ScHfN (P3m1) | HSE06 | second-order elastic constant C44 -6.45 GPa
NbRhSi (F-43m) | RPA@r2SCAN | E_f -0.63 eV per atom